First-principles data

Q: What does HSE06 ΔSCF on r2SCAN+rVV10 geometries give for a surface O atom (bonded to Si, and to Mo of the adsorbate; 0.5 Å below the adsorbate-free surface's top heavy atom; one of 2 alike) beside the adsorbed product of the step O-H* + (O)2MoCl3* → (O)3MoCl2* + HCl (earlier: MoCl5 binds at O-H and loses Cl as HCl, then the grafted group loses Cl as HCl to another O-H) on amorphous SiO2 surface with OH at an areal density of 4.1 nm⁻² (θ = 0.69 nm⁻²) (remark: its lab check passed, but had no case like this; one small patch, and a learned potential made the glass; the surface is metastable, as it has a lower form; the product may have lower forms)?
A: The binding energy E_b of the oxygen 1s level with respect to the vacuum level of the surface without adsorbates (calibrated to one measured line) is 537.74 eV and the binding energy offset of the oxygen 1s photoemission peak from the substrate's own peak is -0.43 eV.